Computed values

Task: estimate the DFT-PBEsol result for the (21$\bar{3}$0) face of W$_{2}$Co$_{3}$Si Laves phase (NM calculation).
Answer: specific surface energy 3.39 J/m²

Q: What does DFT-r2SCAN give for Hf$_{2}$WC$_{3}$ (C2/m)?
A: The volume per atom is 11.6 Å³ per atom.

Task: estimate the DFT-r2SCAN result for Cu27Pb2Sn24Sb4 (R-3m).
Answer: incompressibility 83 GPa

Q: What does DFT-HSE06 give for Cu2BeGeSe4 (I-42m)?
A: The calculated E$_{g}$^dir is 0.78 eV and the calculated E$_{g}$^SOC is 0.63 eV.